First-principles data

Q: What does r2SCAN give for the (110) surface plane of cubic NaBa2ReO6 (Fm-3m, #225) (2 O termination above NaBa2ReO2, from the bulk band edges)?
A: The CBM depth below vacuum is 3.49 eV.

Q: What does HSE06 give for the (100) surface plane of triclinic Ag2PdSnF8 (P-1, #2) (Ag termination above F, from the bulk band edges)?
A: The CBM depth below vacuum is 4.75 eV.

Task: estimate the HSE06 result for the (110) surface plane of monoclinic Zn2Ge3O8 (C2/m, #12) (O termination above O and Zn, from the bulk band edges).
Answer: CBM depth below vacuum 4.46 eV

Q: What does r2SCAN give for the (100) surface plane of cubic Ga4As3P (P-43m, #215) (half a plane of Ga termination above AsP, from the bulk band edges)?
A: The CBM depth below vacuum is 3.59 eV.

Q: What does r2SCAN give for the (011) surface plane of monoclinic K(H2SO4)(HSO4) (P21/c, #14) (H termination above 2 O and H, from the bulk band edges)?
A: The CBM depth below vacuum is 0.89 eV.

Q: What does HSE06 give for the (11-1) surface plane of monoclinic BaCaCuO3 (C2/m, #12) (Ba termination above O, from the bulk band edges)?
A: The CBM depth below vacuum is 1.22 eV.

Task: estimate the r2SCAN result for the (110) surface plane of cubic indium disilicate (Fd-3m, #227) (half a plane of InSi termination above 2 O, from the bulk band edges).
Answer: CBM depth below vacuum 3.72 eV

Task: estimate the r2SCAN result for the (010) surface plane of beta-zinc tetraborate (O termination above 2 B (out of B2O4), Zn, 4 O (out of B2O4) and 2 O, from the bulk band edges).
Answer: CBM depth below vacuum 0.43 eV